DFT results

r2SCAN predicts that tetragonal AlTiVO6 in P4_2nm, tetragonal has a hole effective mass in the ab plane of 1.8 m₀ and a c-axis hole effective mass of 3.1 m₀.
r²SCAN+rVV10 predicts that trigonal Mg2SeBr2 in P-3m1, trigonal has a hole effective mass in the ab plane of 0.83 m₀.
r²SCAN+rVV10 gives orthorhombic Ca(NH3)2(BH4)2 in Pbcn, orthorhombic a c-axis hole effective mass of 1.4 m₀, a hole effective mass along [010] of 3.3 m₀ and a mh* (∥ a) of 7.0 m₀.
r2SCAN predicts that monoclinic NaZnZr2F11 in C2/m, monoclinic has a hole effective mass along [010] of 1.2 m₀ and a c-axis hole effective mass of 27 m₀.